Calculated properties

Calculations on Rb2HfBr5F (space group I4mm) with r2SCAN+rVV10 yield an electrons per atom (filled shells, Rb 4p) of 6.0, a band centre from the valence band top (filled shells, Rb 4p) of -9.48 eV, an electrons per atom (filled shells, Hf 5d) of 2.0, a band centre from the valence band top (filled shells, Hf 5d) of -2.81 eV, an electrons per atom (filled shells, Br 4p) of 5.5 and a band centre from the valence band top (filled shells, Br 4p) of -1.52 eV.

With r2SCAN, we obtain for PaPu2Zn6 (space group R-3m) an electrons per atom (filled shells, Pu 5f) of 5.5, a band centre from the Fermi level (filled shells, Pu 5f) of -1.20 eV, an electrons per atom (filled shells, Zn 3d) of 9.9 and a band centre from the Fermi level (filled shells, Zn 3d) of -7.50 eV.

With r2SCAN+rVV10, we obtain for MoO2Br2 (space group Pmm2) an electrons per atom (filled shells, Mo 4d) of 3.6, a band centre from the valence band top (filled shells, Mo 4d) of -4.67 eV, an electrons per atom (filled shells, O 2p) of 4.6, a band centre from the valence band top (filled shells, O 2p) of -4.12 eV, an electrons per atom (filled shells, Br 4p) of 5.2 and a band centre from the valence band top (filled shells, Br 4p) of -1.47 eV.

Calculations on ordered Hf3In0.8Al0.2 (space group P4/mmm) with r2SCAN yield an electrons per atom (filled shells, Hf 5d) of 3.1, a band centre from the Fermi level (filled shells, Hf 5d) of -1.64 eV, an electrons per atom (filled shells, In 5s) of 1.0, a band centre from the Fermi level (filled shells, In 5s) of -6.60 eV, an electrons per atom (filled shells, In 5p) of 2.5 and a band centre from the Fermi level (filled shells, In 5p) of -2.78 eV.

With r2SCAN, we obtain for Mn2Fe (space group Cm) an electrons per atom (filled shells, Mn 3d) of 5.7, a band centre from the Fermi level (filled shells, Mn 3d) of -2.97 eV, an electrons per atom (filled shells, Fe 3d) of 6.8 and a band centre from the Fermi level (filled shells, Fe 3d) of -2.44 eV.

With r2SCAN, we obtain for Li3LuS3 (space group R-3) an electrons per atom (filled shells, Lu 5d) of 1.9, an electrons per atom (filled shells, Lu 4f) of 14, a band centre from the valence band top (filled shells, Lu 4f) of -3.62 eV, an electrons per atom (filled shells, S 3p) of 5.1 and a band centre from the valence band top (filled shells, S 3p) of -1.69 eV.

With r2SCAN+U, we obtain for CsCoAcF6 (space group Imma) an electrons per atom (filled shells, Cs 5p) of 5.9, a band centre from the valence band top (filled shells, Cs 5p) of -6.59 eV, an electrons per atom (filled shells, Co 3d) of 7.1, a band centre from the valence band top (filled shells, Co 3d) of -2.05 eV, an electrons per atom (filled shells, Ac 6d) of 0.8 and a band centre from the valence band top (filled shells, Ac 6d) of -4.31 eV.

Calculations on KTl2CrCl6 (space group P21/c) with r2SCAN+U+rVV10 yield an electrons per atom (filled shells, K 3p) of 6.0, a band centre from the valence band top (filled shells, K 3p) of -11.95 eV, an electrons per atom (filled shells, Tl 6s) of 1.9, a band centre from the valence band top (filled shells, Tl 6s) of -2.94 eV, an electrons per atom (filled shells, Tl 6p) of 0.7 and an electrons per atom (filled shells, Cr 3d) of 4.4.

With r2SCAN+rVV10, we obtain for ordered Hg0.5Cd0.5S (space group Pnma) an electrons per atom (filled shells, Hg 5d) of 9.9, a band centre from the valence band top (filled shells, Hg 5d) of -6.51 eV, an electrons per atom (filled shells, Cd 4d) of 10, a band centre from the valence band top (filled shells, Cd 4d) of -8.13 eV, an electrons per atom (filled shells, S 3p) of 5.1 and a band centre from the valence band top (filled shells, S 3p) of -2.52 eV.

With r2SCAN+rVV10, we obtain for Ba3FeUSe6 (space group R-3c) an electrons per atom (filled shells, Ba 5p) of 6.0, a band centre from the valence band top (filled shells, Ba 5p) of -13.12 eV, an electrons per atom (filled shells, Fe 3d) of 6.3, a band centre from the valence band top (filled shells, Fe 3d) of -3.39 eV, an electrons per atom (filled shells, U 6d) of 2.5 and an electrons per atom (filled shells, U 5f) of 2.9.

Calculations on Cs2MnVSe4 (space group Fddd) with r2SCAN+rVV10 yield an electrons per atom (filled shells, Se 4p) of 4.8 and a band centre from the valence band top (filled shells, Se 4p) of -2.63 eV.

Calculations on Sr3LaBiCu2HgO10 (space group P1) with r2SCAN+U yield an electrons per atom (filled shells, La 5d) of 1.2, a band centre from the Fermi level (filled shells, La 5d) of -3.54 eV, an electrons per atom (filled shells, La 4f) of 0.2, a band centre from the Fermi level (filled shells, La 4f) of -2.67 eV, an electrons per atom (filled shells, Bi 6s) of 1.2 and a band centre from the Fermi level (filled shells, Bi 6s) of -10.10 eV.

Calculations on leonardsenite (MgAlF5·2H2O) with r2SCAN yield an electrons per atom (filled shells, F 2p) of 5.7 and a band centre from the valence band top (filled shells, F 2p) of -2.82 eV.

Calculations on Hg3PaSe2Br6 (space group C2/m) with r2SCAN+rVV10 yield an electrons per atom (filled shells, Hg 5d) of 9.9, a band centre from the valence band top (filled shells, Hg 5d) of -6.81 eV, an electrons per atom (filled shells, Pa 6d) of 2.6, an electrons per atom (filled shells, Pa 5f) of 1.6, a band centre from the valence band top (filled shells, Pa 5f) of -2.90 eV and an electrons per atom (filled shells, Se 4p) of 4.7.

With r2SCAN+rVV10, we obtain for C14H8Cl3N3O5Pb (space group P-1) an electrons per atom (filled shells, Cl 3p) of 5.0 and a band centre from the valence band top (filled shells, Cl 3p) of -3.06 eV.

Calculations on Th2RuIr3Si4 (space group P-4m2) with r2SCAN yield an electrons per atom (filled shells, Th 6d) of 2.8, a band centre from the Fermi level (filled shells, Th 6d) of -3.17 eV, an electrons per atom (filled shells, Th 5f) of 0.6, a band centre from the Fermi level (filled shells, Th 5f) of -2.16 eV, an electrons per atom (filled shells, Ru 4d) of 7.5 and a band centre from the Fermi level (filled shells, Ru 4d) of -2.60 eV.